The (11-20) surface of Al4InSb5 (No. 160) (4.5 Å thin film) was studied in r²SCAN, where its calculated band-gap energy equals 1.6 eV.
Within PBE+D4, the (0001) surface of alpha-quartz SiO2 (No. 154) (7.3 Å thin film) is found to have an electron affinity of 4.7 eV. Experimentally, SiO2 (phase not stated) has an electron affinity of 0.9 eV.
Zn4SeS3 (No. 215) was studied in GGA-PBEsol, where its mean atomic volume equals 20 Å3/atom.
Ge2ZrTiO8 (No. 3) was studied in HSE, where its calculated band-gap energy equals 4.2 eV.